Calculated properties

RPBE ΔSCF on r2SCAN+rVV10 geometries run on clean Rh(111), Cl atom (in Cl3Si; bonded to Si) of the adsorbed product of the step SiCl4 → SiCl3* + Cl*, areal coverage of 1.01 per square nanometer (remark: not checked against measurements; the product may have lower forms) finished: Cl 2p3/2 binding energy shift relative to Cl bonded to Si in gas-phase SiCl4 (work function of the adsorbate-free surface added) = -2.55 eV
r2SCAN+rVV10 run on polar orthorhombic (Pca21) Hf0.5Zr0.5O2 with Zn on 3.12% of the cation sites and compensating vacancies on 1.56% of the O sites, -2% biaxial strain relative to the polar phase's (111) plane, lowest-energy orientation for this phase, one Zr16Hf15ZnO63 SQS cell finished: effective coordination number around O = 3.4, mean bond length of oxygen atoms = 2.121 Å
r2SCAN meta-GGA run on rutile GeO2 (space group P42/mnm), N_O–N_O center, charge -1, C1 symmetry, local vibrational mode: the 2nd highest of 2, mainly a stretch of Ge-N (remark: may lie within the host's longitudinal optical band) finished: fraction of the mode's kinetic energy on the defect N atom that is farther from its nearest Ge = 0.66, fraction of the mode's kinetic energy on a nearby O atom = 0.18, fraction of the mode's kinetic energy on the defect N atom that is closer to its nearest Ge = 0.03, inclination of the vibrational motion to the crystallographic c direction for the defect nitrogen whose closest germanium is farther away = 88 degrees
r2SCAN on HSE06 geometries run on wurtzite GaN (space group P63mc), Al on Ga's site next to B on Ga's site, charge +1, spin 1/2, about Cs symmetry, nucleus: Al with 4 N at 1.88 to 1.89 Å, part of the defect, 1.89 Å from the atom with the most spin finished: ²⁷Al quadrupolar coupling constant = 3.90 MHz, spin-up minus spin-down electron count in the atom's Voronoi cell = -0.003 electrons
r2SCAN-D4/SMD//B3LYP-D4 run on the aqueous cleavage of the B-O bond of BF2-OSi(OH)3 (a cluster model of borosilicate glass) by HF with H3O⁺, 3 further explicit waters, etchant at 1 mol/L, its parts already together, associative path (remark: this method missed its lab check; rough, as its top isn't a saddle) finished: per-bond log10 TST rate (rate in s⁻¹) for 1 M preassociated etchant at T = 25 °C = 0.8
RPBE + harmonic transition-state theory on rescaled r2SCAN geometries and vibrations run on MoSi2 (space group I4/mmm), chlorine diffusing interstitially, kick-out of Si by Cl, fastest direction, within the (001) plane (remark: not checked against measurements; one saddle of the network is mostly a move of host atoms, with an assumed prefactor; most of the impurity would be trapped at vacancies, so a measured diffusivity would be lower) finished: log10 of the diffusion coefficient in m²/s at 100 °C = -23.6, log10 of the diffusion coefficient in m²/s at 400 °C = -15.9, log10 of the diffusion coefficient in m²/s at 800 °C = -12.4, activation energy for diffusion from the Arrhenius slope at 400 °C = 1.28 eV, log10 of the diffusion pre-exponential factor D_0 (m²/s) at 400 °C = -6.3
r2SCAN meta-GGA run on bixbyite In2O3 (space group Ia-3), Sn_In–V_In center, at In sites with 6 O neighbors (average 2.18 Å) and 6 O neighbors (average 2.19 Å), spin moment 1 μB in the -1 charge state and 0 μB in the -2 charge state, with the -2 charge state in a metastable structure (remark: one charge is never the lowest (negative U); the host also self-traps holes; such barriers missed their lab check, and real ones can be far lower) finished: non-radiative hole-capture barrier by Marcus theory, starting from charge state -2 = 0.09 eV
HSE06 hybrid DFT run on Si, S_Si–H_i center, charge 0, spin 1/2, about C3v symmetry, nucleus: Si with 1 S at 2.33 Å and 3 Si at 2.34 to 2.35 Å, with the most spin, mean of 3 alike (remark: the cell is far too small for this state; the isotropic part lacks core polarization) finished: ²⁹Si isotropic hf coupling (A_xx + A_yy + A_zz)/3 = -32.8 MHz, anisotropic HF interaction constant b for ²⁹Si (defined by A∥ = a + 2b) = -8.08 MHz
harmonic transition-state theory on optB88-vdW//rev-vdW-DF2 run on detachment of the chd ligand from Ru in adsorbed Ru(chd), leaving both Ru and chd adsorbed on Ru(10-11), chd: 1,3-cyclohexadiene (remark: the same calculation in rev-vdW-DF2 missed its lab check on barriers; an adsorbate's ring lies on the surface, and has nearly left its metal; DFT didn't follow the whole path) finished: log₁₀ of the forward rate constant k_f (s⁻¹) at 200 °C = -0.3, log₁₀ of the forward rate constant k_f (s⁻¹) at 300 °C = 2.0, log₁₀ of the forward rate constant k_f (s⁻¹) at 400 °C = 3.6
HSE06 hybrid DFT run on alpha-Al2O3 (space group R-3c), C on Al's site next to Ca on Al's site, in its lowest form at each charge (remark: the supercell may bias an open shell's anisotropy; not checked against measurements) finished: Fermi level above E_V at which the stable charge state changes between -1 and -2, for a hydrostatic volume change of -1.5% = 5.448 eV, Fermi level above E_V at which the stable charge state changes between -1 and -2, for a hydrostatic volume change of +1.5% = 5.333 eV, (-1/-2) charge transition level above the VBM at +2% biaxial strain in the (001) plane = 5.086 eV, CTL (-1/-2) from the valence band edge at -1% strain, [100] uniaxial loading, most favourable orientation = 5.366 eV, CTL (-1/-2) from the valence band edge at +1% strain, [100] uniaxial loading, most favourable orientation = 5.317 eV
HSE06 on r2SCAN+rVV10 geometries run on Ti-doped monoclinic Hf0.5Zr0.5O2 (P21/c) with 12.5% of cation sites substituted, 0% biaxial strain relative to the polar phase's (111) plane, lowest-energy orientation for this phase, one Hf14Zr14Ti4O64 SQS cell (remark: not checked against measurements; the monoclinic phase is strongly distorted) finished: HOMO offset relative to the polar Pca2_1 film, with levels aligned at the anions = -0.14 eV, conduction band minimum relative to that of the polar Pca21 film (aligned at the anions) = 0.08 eV
rev-vdW-DF2 run on reaction Cu(hfac)(cod)(g) + Zn(C2H5)2(g) → Cu(s) + Zn(C2H5)(hfac)(g) + cod(g) + 1/2 C2H4(g) + 1/2 C2H6(g), cod: 1,5-cyclooctadiene, hfac: hexafluoroacetylacetonate (remark: this method missed its lab check, putting depositions too far uphill) finished: electronic energy of reaction = -0.71 eV, Gibbs reaction energy at 200 °C, all gases at 1 bar each = -1.49 eV, Gibbs reaction energy at 300 °C, all gases at 1 bar each = -1.65 eV, Gibbs reaction energy at 400 °C, all gases at 1 bar each = -1.81 eV
HSE06 hybrid DFT run on monoclinic HfO2, Nb_Hf–Sr_Hf center, lowest-energy structure taken separately for each charge (remark: the pair may not be bound; the supercell may bias an open shell's anisotropy; not checked against measurements) finished: Fermi level above E_V at which the stable charge state changes between -2 and -3, for a hydrostatic volume change of -1.5% = 5.169 eV, Fermi level above E_V at which the stable charge state changes between -2 and -3, for a hydrostatic volume change of +1.5% = 4.973 eV, (-2/-3) charge transition level above the VBM at -2% biaxial strain in the (001) plane = 5.223 eV, (-2/-3) charge transition level above the VBM at +2% biaxial strain in the (001) plane = 4.901 eV, ε(-2/-3) − E_VBM under [100] uniaxial stress at -1% strain = 5.121 eV, ε(-2/-3) − E_VBM under [100] uniaxial stress at +1% strain = 5.004 eV
r2SCAN meta-GGA run on hexagonal La2O3, Y_La–O_i center, q = 0, O site (6 × La, 2.73 Å) finished: O Bader charge (one atom, 1.2 Å from the defect center) = -0.77 e, O Bader charge (one atom, 2.1 Å from the defect center) = -1.36 e, partial charge q from Bader analysis of one O atom 2.4 Å away from the defect center, the lower in signed value of 2 types there = -1.39 e, partial charge q from Bader analysis of one O atom 2.4 Å away from the defect center, the higher in signed value of 2 types there = -0.77 e, O Bader charge (one atom, 2.7 Å from the defect center) = -1.45 e, O Bader charge (one atom, 3.1 Å from the defect center) = -1.38 e
r2SCAN+rVV10//rev-vdW-DF2 run on AlCl2I* on Al-terminated D0₂₃ (tI16) ZrAl3(110) (remark: the same calculation in rev-vdW-DF2 missed its lab check on binding energies) finished: harmonic Gibbs free energy of adsorption at 10 Pa and 200 °C = -1.12 eV, harmonic Gibbs free energy of adsorption at 10 Pa and 300 °C = -0.85 eV, harmonic Gibbs free energy of adsorption at 10 Pa and 400 °C = -0.59 eV
r2SCAN on r2SCAN+rVV10 geometries run on amorphous InGaZnO4 with 6.9 OH per nm², O atom (in a molecule with no bond to the surface; bonded to C; one of 2 alike) of intact adsorbed CoCp(CO)2, coverage 0.86 per nm² (remark: one small patch, and a learned potential made the glass; the surface is metastable, as it has a lower form) finished: O Bader charge (ground state) = -1.18 e, Bader charge on O in the core-hole state, including the charge of the hole = -0.70 e, Bader electron gain ΔN of the adsorbate in response to core ionization (overestimates the transferred charge) = 0.08
PBEsol ΔSCF on r2SCAN+rVV10 geometries run on clean m-ZrO2(-111), surface O atom (bonded to 2 Zr, and to Si of the adsorbate; 0.1 Å above the adsorbate-free surface's top heavy atom) beside reacted SiMe3F (split into C3H9Si (on O) and F (on Zr)), areal coverage of 0.75 per square nanometer (remark: its lab check passed, but had no case like this; other products may be lower) finished: O 1s binding energy (referenced to the vacuum level of the adsorbate-free surface, calibrated to one measured line) = 536.12 eV, O 1s CLS relative to the substrate component = 0.78 eV
ωB97M-V//r2SCAN+rVV10 run on InN(0001):H, reaction InCH3(g) + H* → InH(CH3)* (insertion in a surface bond) at a surface In atom, H adatoms at 0.75 per surface atom, 1.30 nm² cell (remark: not checked against measurements) finished: adsorption energy prior to reaction, negative for binding = -2.21 eV
ωB97X-D3(BJ) run on the reactant complex of the gas-phase ligand exchange Ir(acac)3 + BH3 → IrH(acac)2 + BH2OC(CH3)(CHC(CH3)(O)), singlet; acac: acetylacetonate finished: distance between the B and O atoms that become bonded in the reaction = 1.66 Å, boron-oxygen bond order from Mayer analysis for the bond that the reaction forms = 0.49
rev-vdW-DF2 run on unmodified RuAl (110) surface, ordered monolayer of the carboxylic acid C7HF5O2 (R-COOH → RCOO* + ½ H2, R = pentafluorophenyl), Γ = 3.99 molecules nm⁻², 2/cell (remark: r2SCAN+rVV10's magnetism here may be an artefact) finished: mean number of adsorbate–substrate bonds = 2 per molecule, mean d(O_mol–Al_surf) = 1.90 Å, mean d(O_mol–Ru_surf) = 2.13 Å
RPBE run on N diffusion along the Σ9 (114)[1-10] symmetric tilt grain boundary in bcc W (remark: the same calculation in r2SCAN missed its lab check) finished: E_segr vs the solute in its ground-state site in bulk W (<0 = bound) = -2.43 eV
harmonic transition-state theory on RPBE//rev-vdW-DF2 run on surface reaction Si2H6_ads → SiH3SiH2_ads + H_ads on Ti5Si3(0001), Si/Ti termination (remark: the program warned about an electronic state; the barrier may be too low, as DFT didn't follow the whole path; it probably has a faster way to split) finished: log₁₀ of the forward rate constant k_f (s⁻¹) at 200 °C = 9.9, log₁₀ of the forward rate constant k_f (s⁻¹) at 300 °C = 10.5, log₁₀ of the forward rate constant k_f (s⁻¹) at 400 °C = 10.9, log10 of the reverse reaction rate per site in s⁻¹ at unit coverages and 300 °C = 1.7, log10 of the probability of reaction per surface impingement from the gas at 300 °C = 0.0
G0W0@ωB97X-D3(BJ)//ωB97X-D3(BJ) run on gaseous Al(NEtMe)3, name: tris(ethylmethylamido)aluminium finished: binding energy of occupied level 1 counted down from the HOMO, degenerate levels counted once = 8.1 eV
LAK ΔSCF on r2SCAN geometries run on amorphous Ga-Zn-O with Ga:Zn = 1:1, metal atom (of those within 4 Å) whose 1s level changes most at interstitial H (charge +1) (remark: not checked against measurements; a learned potential made the glass; some sites include a lasting rearrangement of the glass) finished: intersite spread in the chemical shift of the Ga 2p photoelectron binding energy (1σ, restricted to the 18 sites where that atom is Ga) = 0.30 eV, intersite spread in the chemical shift of the Zn 2p photoelectron binding energy (1σ, restricted to the 14 sites where that atom is Zn) = 0.38 eV